* Y2C, (11-20) film, about 7 Å thick, with Sc for the outermost Y: HSE06 theoretical band-gap energy 0.0 eV